DFT results

DFT-r2SCAN predicts that CaBe2Ge2-type YIr₂Si₂ has a per-axis rms displacement of Y atoms from equilibrium at 0 K of 0.039 Å, a per-axis rms displacement of Ir atoms from equilibrium at 0 K of 0.029 Å and a per-axis rms displacement of Si atoms from equilibrium at 0 K of 0.046 Å. r²SCAN+U and HSE06 predicts that Mg₂MnTaO₆ in P1, triclinic (remark: signs depend on the cell's orientation) has a piezoelectric constant d21 of -0.9 pC/N, a piezoelectric constant d22 of 0.6 pC/N, a piezoelectric constant d23 of 0.1 pC/N, a piezoelectric constant d24 of -7.4 pC/N, a piezoelectric constant d25 of -2.4 pC/N and a piezoelectric constant d26 of 0.9 pC/N. DFT-r2SCAN gives rutile-type IrO₂ a centroid of the phonon DOS of 438 cm⁻¹, a Debye characteristic temperature from the first moment of the phonon spectrum of 839 K, a maximum phonon gap of 134 cm⁻¹, a zero-point energy of 81.4 meV per atom and a heat capacity per unit mass at constant volume and 298 K of 0.229 J/(g K). PBEsol with spin–orbit coupling predicts that Sc₂Pt in Pnma, orthorhombic has a superconducting gap Δ of 0.13 meV, a London penetration length of 130 nm, a coherence length of 160 nm, a γ (with electron-phonon mass enhancement) of 12 mJ/(K² mol of formula units), a spin-summed density of states at the Fermi energy of 1.15 per eV per atom and an ωp of 1.8 eV. r²SCAN+U gives LiMnVF₆ in P4₂nm, tetragonal a distance to the convex hull of 8 meV per atom and a theoretical density of 3.59 g/cm^3. When LiMnVF6 (trigonal, LiMnGaF6 type, P321) is measured, the density is 3.705 g/cm³ (X-ray density). DFT-r2SCAN predicts that CdBeSe₂ in Cm, monoclinic (for T = 600 K) has a cubic anharmonicity of the forces at classical thermal amplitudes as a percentage of the harmonic term of 28, a four-phonon percentage of the total scattering rate of heat-carrying phonons of 21 and a 100 × κC/(κP + κC) of 5. DFT-r2SCAN predicts that half-Heusler MgNiBi has a ħω_max of 29 meV. r²SCAN+U predicts that NaLaCoWO₆ in P2₁, monoclinic (for T = 300 K) has a median mean free path of heat-carrying phonons of 32 nm, a median speed of heat-carrying phonons of 2.7 km s⁻¹ and a median phonon lifetime (heat-carrying modes) of 10 ps. DFT-r2SCAN gives Cu₂ZnSiSe₄ in Pmn2₁, orthorhombic (for T = 600 K) a phonon thermal conductivity (κph) of 2.3 W/(m K), a lattice thermal conductivity without isotope scattering of 2.3 W/(m K), a lattice thermal conductivity at a grain size of 100 nm of 1.3 W/(m K), a lattice thermal diffusivity αL of 1.2 mm²/s, a heat capacity at constant volume (Cv) of 1.92 MJ/(m³ K) and a specific-heat-weighted anharmonic phonon linewidth in percent of frequency of 5.3. DFT-r2SCAN gives SrZrTeO₆ in P312, trigonal an ω_max of 719 cm⁻¹, a maximum longitudinal phonon frequency at the Gamma point of 719 cm⁻¹, a centroid of the phonon DOS of 364 cm⁻¹, a Debye characteristic temperature from the first moment of the phonon spectrum of 698 K, a maximum phonon gap of 69 cm⁻¹ and a zero-point energy of 67.7 meV per atom. r²SCAN+U predicts that NiGa(BO3)2 in P-1 has an average second-order on-site IFC of Ni atoms of 356 N/m, an average second-order on-site IFC of Ga atoms of 237 N/m, an average second-order on-site IFC of B atoms of 596 N/m and an average second-order on-site IFC of O atoms of 355 N/m. DFT-r2SCAN predicts that YAlCO in P6₃mc, hexagonal has a Froehlich coupling parameter of the electron polaron of 1.00, a conduction-band polaron binding energy of 76 meV, an electron-polaron mass m_pol of 0.62 m₀, a valence-band Fröhlich constant of 1.22, a polaron binding energy Ep (holes) of 94 meV and an effective mass of the hole polaron of 1.3 m₀. r²SCAN+U predicts that ZnMnP2O7 in P21/c (at 600 K) has a cubic anharmonicity of the forces at classical thermal amplitudes as a percentage of the harmonic term of 19, a four-phonon percentage of the total scattering rate of heat-carrying phonons of 24 and a 100 × κC/(κP + κC) of 44. DFT-r2SCAN gives AlB2-type BaGa₂ an ω_max of 203 cm⁻¹, a centroid of the phonon DOS of 108 cm⁻¹, a Debye characteristic temperature from the first moment of the phonon spectrum of 208 K, a maximum phonon gap of 0 cm⁻¹, a zero-point energy of 20.2 meV per atom and a heat capacity per unit mass at constant volume and 298 K of 0.263 J/(g K). HSE06 with spin–orbit coupling gives positive charge carriers (holes) in La₄N₂Te₂Se in C2/m, monoclinic a Seebeck coefficient α for a doping density of 1e+18/cm³ at 600 K of 585 uV/K, a Seebeck coefficient α for a doping density of 1e+19/cm³ at 600 K of 389 uV/K, a Seebeck coefficient α for a doping density of 1e+20/cm³ at 600 K of 211 uV/K and a Seebeck coefficient α for a doping density of 1e+21/cm³ at 600 K of 77 uV/K. HSE06 with spin–orbit coupling predicts that conduction electrons in Ca₂MoO₅ in C2, monoclinic (remark: The electrons are so heavy that they may hop rather than move in bands, which the calculation assumes) has a Seebeck coefficient α for a doping density of 1e+18/cm³ at 600 K of -835 uV/K, a Seebeck coefficient α for a doping density of 1e+19/cm³ at 600 K of -637 uV/K, a Seebeck coefficient α for a doping density of 1e+20/cm³ at 600 K of -439 uV/K and a Seebeck coefficient α for a doping density of 1e+21/cm³ at 600 K of -244 uV/K.